Simulation summary

## indium zinc oxide (amorphous, 1 In per 2 Zn), Zn atom (bonded to 4 O; 3.86 Å from the defect) at an O vacancy (charge 0; the missing O was bonded to 3 Zn; nearest metals Zn at 1.5 Å, Zn at 1.7 Å, Zn at 1.7 Å, Zn at 2.9 Å and Zn at 3.2 Å)
LAK on r2SCAN geometries results
remark: such values missed their lab check; a learned potential made the glass
quadrupole coupling C_Q of ⁶⁷Zn: 15.9 MHz

## Ga$_{2}$O$_{3}$ with an amorphous structure, O atom (bonded to 3 Ga; 2.96 Å from the defect) at interstitial H (charge -1; as a hydroxyl; nearest metals Ga at 2.3 Å, Ga at 2.5 Å, Ga at 2.7 Å, Ga at 2.8 Å and Ga at 3.0 Å)
r2SCAN results
remark: such values missed their lab check; a learned potential made the glass; metals trap two of the electrons; includes a lasting rearrangement of the glass
quadrupole coupling C_Q of ¹⁷O: 5.50 MHz
field-gradient asymmetry η: 0.45

## amorphous In-Ga-Zn oxide (In:Ga:Zn = 1:4:1), O atom (bonded to 3 Ga; 2.42 Å from the defect) at interstitial H (charge -1; as a hydroxyl; nearest metals Ga at 2.4 Å, In at 2.4 Å, Ga at 2.5 Å, Zn at 2.6 Å and Ga at 2.7 Å)
r2SCAN results
remark: not checked against measurements; a learned potential made the glass; metals trap two of the electrons, and in HSE06 such forms are almost never as stable as charge +1; without the cell's charged background, about 0.2 eV higher per unit of positive charge; with the core hole its sign may differ
initial-state O 1s binding-energy shift (relative to its element's mean in the defect-free film): 0.63 eV
initial-state O 1s binding-energy shift (relative to the same atom without the defect): 0.29 eV

## product complex of the gas-phase ligand exchange Sc(N(CH3)2)3 + AlCl3 → Sc(N(CH3)2)2Cl + Al(N(CH3)2)Cl2, spin-zero state
PW6B95-D3(BJ)//ωB97X-D3(BJ) results
remark: not checked against measurements
enthalpy at 298 K relative to the separated reactants: -350.4 kJ/mol